DFT results

Within PBEsol ΔSCF on r²SCAN+rVV10 geometries, a surface Zn atom (bonded to 3 O, and to C of the adsorbate; 1.5 Å below the adsorbate-free surface's top heavy atom) beside intact adsorbed MgCp2 on bare a-InGaZnO₄ surface (adsorbed at an areal density of 0.86/nm²) (remark: its lab check passed, but had no case like this; one small patch, and a learned potential made the glass; partly dissociated, with a bond stretched by over 18%; its calibration, in a metal, may not carry over; at best metastable, as a reacted form is lower) is found to have a Zn 2p3/2 binding energy (referenced to the vacuum level of the adsorbate-free surface, calibrated to one measured line) of 1027.23 eV.